First-principles data

formula, symmetry, system, functional, remark, result, measured
Ta2WC3, C2/m, at 15 GPa, r2SCAN, -, mean atomic volume 10.4 A^3/atom, -
wurtzite ZnSe, -, -0.8% uniaxial strain along [0001], PBE, -, strain-induced change in total energy 0.508 meV atom⁻¹; longitudinal stress in uniaxial tension (+) or compression (−) -0.800 GPa, -
Ni₁₁Ge₂Te₄, P4mm, at 4 GPa, rVV10, -, volumetric change -4.625 %, -
Al₂In₅SbAs₆, Imm2, -, PBE0, -, theoretical E_gap 1.15 eV, -
Pt₆Ge₂Si, P6̄2m, +2% uniaxial strain along [1-100], r2SCAN, -, density of electronic states g(E) within roughly 0.2 eV on either side of the Fermi level 0.191 states/eV per atom, -
FeCoB, Ima2, +3% biaxial strain in the (001) plane, MACE-MPA-0 (machine-learned potential), -, strain-induced change in total energy 22.43 meV atom⁻¹; ⟨σ_∥⟩ (tension positive) 13.06 GPa, -
NiIrGe, P4/nmm, on the lattice of RuIrGe, PBEsol, -, average nearest-neighbor distance 2.458 angstrom; mean distance between the nickel site and the 12 closest atoms 2.654 angstrom, -
WGe, P6̄m2, -, PET-OMat-S (machine-learned potential), without LO-TO splitting, highest optical phonon frequency at Γ 278 cm⁻¹, -
rock salt HfN, Fm3̄m, -, PBE, without LO-TO splitting, highest optical phonon frequency at Γ 497 cm⁻¹, -
Bi₂MnS₄, -, "atomically thin sheet, +1% biaxial strain in its plane", MACE-MPA-0 (machine-learned potential), -, strain-induced change in total energy 1.373 meV atom⁻¹; mean normal membrane stress (tension positive) 1.122 N/m, -
MoNb₂Ta₂C₅, Imm2, -, PBE, -, formation energy from the elements -0.48 eV atom⁻¹, -
ferroelectric LiTaO3, R3c, +1% biaxial strain in the (0001) plane, PBE0@PBE, -, theoretical lowest direct bandgap 6.247 eV, unstrained LiTaO3 (R3c): smallest direct gap 4.9 eV (298 K)
AlN, Fm-3m, -, HSE06, -, theoretical E_gap 5.82 eV, "AlN (wurtzite, P63mc): band gap 6.2 eV (298 K)"
Ti₃Zr₂N₅, R3̄m, -, PBEsol, -, lattice parameter along the a axis 3.082 angstrom; c-axis length 37.63 angstrom; ρ 6.377 g/cm³; average nearest-neighbor distance 2.156 angstrom; shortest N–X distance (X in the first shell) 2.135 angstrom; maximum distance from N to its first-shell neighbors 2.243 angstrom, -
cubic perovskite TiPbO₃, -, -, HSEsol, -, theoretical E_gap 2.64 eV, -
Nb2O5, P21/m, -, optB88-vdW, -, theoretical E_gap 2.68 eV, Nb2O5 (amorphous): band gap 3.4 eV
TiCrN2, P-6m2, at 4 GPa, r2SCAN, -, mean atomic volume 8.8 A^3/atom, -
Ga₇BAs₈, Pm, -, PBEsol, -, theoretical E_gap 0.37 eV, -
PbSi7C8, P3m1, "-3% uniaxial strain along [0001], other dimensions held", PBE+D3(BJ), doubtful: the gap is so narrow that the bands may be crossed or inverted, theoretical lowest direct bandgap 1.713 eV, -
Cd4STe3, Pm, -, PBEsol, -, ρ 6.059 g/cm³; average nearest-neighbor distance 2.707 angstrom; lattice parameter along the a axis 7.167 angstrom; unit-cell edge length b 4.179 angstrom; c-axis length 7.934 angstrom; interaxial angle β in the conventional cell 94.55 deg, -
Zn₂MgO₃, Cmc2₁, +1.5% biaxial strain in the (001) plane, PBEsol, -, maximum distance from Zn to its first-shell neighbors 1.996 angstrom; perpendicular strain ε_⊥ along the (001) normal -1.687 %, -
NiPtV₂Si₂, R3m, -, LDA, -, density of electronic states g(E) within roughly 0.2 eV on either side of the Fermi level 1.017 states/eV per atom; degree of spin polarisation around E_F 75.62 %; largest single-site spin moment (m_max) 1.028 Bohr magnetons, -
SnGe, F4̄3m, -, GFN1-xTB (tight binding), -, B_0 65 GPa, -
BiSb₃Te₆, R3m, -2.4% uniaxial strain along [1-100], PET-MAD-S 1.6+D3(BJ) (machine-learned potential), -, strain-induced change in total energy 2.787 meV atom⁻¹; longitudinal stress in uniaxial tension (+) or compression (−) -1.101 GPa, -